{"compound": "[Al(C6H16NO3)(OH)(H2O)4]3+ (solvent: water)", "system": "octahedral, singlet, ligand bound by 1 alcohol OH, protonated at alcohol O ×2, amine N and coordinated alcohol O; ligand, in any protonation state: triethanolamine", "method": "ωB97M-V/SMD//B3LYP-D4 with 12 explicit outer waters", "total IAO charge of the explicit outer hydration shell [e]": 0.67}
{"compound": "[La(SO4)(H2O)7]⁺ in aqueous solution", "system": "capped square antiprismatic, singlet, ligand bound by 2 sulfuryl O; ligand, in any protonation state: sulfate", "method": "ωB97M-V/SMD//B3LYP-D4 with 12 explicit outer waters", "total IAO charge of the explicit outer hydration shell [e]": 0.26}
{"compound": "[Sn(C2H3O2)(H2O)3]⁺ in aqueous solution", "system": "seesaw, singlet, ligand bound by 1 carboxyl O; ligand, in any protonation state: acetate", "method": "ωB97M-V/SMD//B3LYP-D4 with 12 explicit outer waters", "total IAO charge of the explicit outer hydration shell [e]": 0.18}
{"compound": "[Sn(NH3)2(H2O)2]²⁺(aq)", "system": "seesaw, singlet", "method": "ωB97M-V/SMD//B3LYP-D4 with 12 explicit outer waters", "total IAO charge of the explicit outer hydration shell [e]": 0.38}
{"compound": "Si(C3H2O4)2(OH)(H2O)⁻ (aq)", "system": "octahedral, singlet, ligand bound by 4 carboxyl O; ligand, in any protonation state: malonate", "method": "ωB97M-V/SMD//B3LYP-D4 with 12 explicit outer waters", "total IAO charge of the explicit outer hydration shell [e]": -0.14}
{"compound": "Al(C2O4)2(H2O)2⁻ (aq)", "system": "octahedral, singlet, ligand bound by 4 carboxyl O; ligand, in any protonation state: oxalate", "method": "ωB97M-V/SMD//B3LYP-D4 with 12 explicit outer waters", "total IAO charge of the explicit outer hydration shell [e]": -0.02}
{"compound": "[BiCl5(H2O)]²⁻ dissolved in water", "system": "octahedral, singlet", "method": "ωB97M-V/SMD//B3LYP-D4 with 12 explicit outer waters", "remark": "a species may have a lower form", "total IAO charge of the explicit outer hydration shell [e]": -0.33}
{"compound": "[BaCl(OH)(H2O)7] in aqueous solution", "system": "tricapped trigonal prismatic, singlet", "method": "ωB97M-V/SMD//B3LYP-D4 with 12 explicit outer waters", "remark": "a species often fell apart among outer waters", "total IAO charge of the explicit outer hydration shell [e]": 0.12}
{"compound": "[Ru(C5H5N)(H2O)5]3+ (solvent: water)", "system": "octahedral, doublet, ligand bound by 1 ring N; ligand, in any protonation state: pyridine", "method": "ωB97M-V/SMD//B3LYP-D4 with 12 explicit outer waters", "total IAO charge of the explicit outer hydration shell [e]": 0.90}
{"compound": "[Fe(C2H3N)(H2O)5]3+ (solvent: water)", "system": "octahedral, sextet, ligand bound by 1 N; ligand, in any protonation state: acetonitrile", "method": "ωB97M-V/SMD//B3LYP-D4 with 12 explicit outer waters", "remark": "a structure keeps a stray imaginary mode", "total IAO charge of the explicit outer hydration shell [e]": 0.92}
{"compound": "[In(CH4N2O)(H2O)5]3+ (solvent: water)", "system": "octahedral, singlet, ligand bound by 1 carbonyl O; ligand, in any protonation state: urea", "method": "ωB97M-V/SMD//B3LYP-D4 with 12 explicit outer waters", "total IAO charge of the explicit outer hydration shell [e]": 0.85}
{"compound": "MoF3(OH)(H2O)2⁻ (aq)", "system": "octahedral, quartet", "method": "ωB97M-V/SMD//B3LYP-D4 with 12 explicit outer waters", "total IAO charge of the explicit outer hydration shell [e]": -0.24}
{"compound": "SbF2(OH)2⁻ (aq)", "system": "seesaw, singlet", "method": "ωB97M-V/SMD//B3LYP-D4 with 12 explicit outer waters", "total IAO charge of the explicit outer hydration shell [e]": -0.30}
{"compound": "[Fe(C2H5N4)(OH)(H2O)4]3+ (solvent: water)", "system": "octahedral, sextet, ligand bound by 1 ring N, protonated at ring N ×2; ligand, in any protonation state: 3-amino-1,2,4-triazole", "method": "ωB97M-V/SMD//B3LYP-D4 with 12 explicit outer waters", "total IAO charge of the explicit outer hydration shell [e]": 0.74}
{"compound": "aqueous [InCl6]³⁻", "system": "octahedral, singlet", "method": "ωB97M-V/SMD//B3LYP-D4 with 12 explicit outer waters", "total IAO charge of the explicit outer hydration shell [e]": -0.58}
{"compound": "[Si(C4H4O5)(OH)2(H2O)] in aqueous solution", "system": "trigonal bipyramidal, singlet, ligand bound by 1 alcohol O and 1 carboxyl O, protonated at carboxyl O; ligand, in any protonation state: L-malate", "method": "ωB97M-V/SMD//B3LYP-D4 with 12 explicit outer waters", "total IAO charge of the explicit outer hydration shell [e]": 0.13}
{"compound": "[Ti(C4H4O6)(OH)2(H2O)2] in aqueous solution", "system": "octahedral, singlet, ligand bound by 1 alcohol O and 1 carboxyl O, protonated at alcohol O and carboxyl O; ligand, in any protonation state: L-tartrate", "method": "ωB97M-V/SMD//B3LYP-D4 with 12 explicit outer waters", "total IAO charge of the explicit outer hydration shell [e]": 0.14}
{"compound": "[Hf(NH3)(OH)4(H2O)] in aqueous solution", "system": "octahedral, singlet", "method": "ωB97M-V/SMD//B3LYP-D4 with 12 explicit outer waters", "total IAO charge of the explicit outer hydration shell [e]": -0.13}
{"compound": "[NbF5(H2O)2] in aqueous solution", "system": "pentagonal bipyramidal, singlet", "method": "ωB97M-V/SMD//B3LYP-D4 with 12 explicit outer waters", "total IAO charge of the explicit outer hydration shell [e]": 0.31}
{"compound": "SbF(OH)3⁻ (aq)", "system": "seesaw, singlet", "method": "ωB97M-V/SMD//B3LYP-D4 with 12 explicit outer waters", "total IAO charge of the explicit outer hydration shell [e]": -0.36}
{"compound": "TaF4(OH)2⁻ (aq)", "system": "octahedral, singlet", "method": "ωB97M-V/SMD//B3LYP-D4 with 12 explicit outer waters", "total IAO charge of the explicit outer hydration shell [e]": -0.09}
{"compound": "PdCl3(H2O)⁻ (aq)", "system": "square planar, singlet", "method": "ωB97M-V/SMD//B3LYP-D4 with 12 explicit outer waters", "total IAO charge of the explicit outer hydration shell [e]": -0.07}
{"compound": "[SnCl2(H2O)4]²⁺(aq)", "system": "octahedral, singlet", "method": "ωB97M-V/SMD//B3LYP-D4 with 12 explicit outer waters", "total IAO charge of the explicit outer hydration shell [e]": 0.89}
{"compound": "aqueous [Fe(CN)2(H2O)4]", "system": "octahedral, quintet, ligand bound by 2 C; ligand, in any protonation state: cyanide", "method": "ωB97M-V/SMD//B3LYP-D4 with 12 explicit outer waters", "total IAO charge of the explicit outer hydration shell [e]": 0.28}